DFT results

Task: estimate the r2SCAN result for an In atom (bonded to 5 O; to 6 O without the defect; 2.29 Å from the defect) at an O vacancy (charge +2; the missing O was bonded to 3 In; nearest metals In at 1.9 Å, In at 2.3 Å, In at 2.3 Å, Ga at 3.0 Å and Ga at 3.5 Å) in amorphous InGaZnO4 (cooled at 3 K/ps) (remark: such values missed their lab check, which had only other elements; a learned potential made the glass).
Answer: ¹¹⁵In quadrupolar coupling constant C_Q 207 MHz and EFG tensor asymmetry 0.16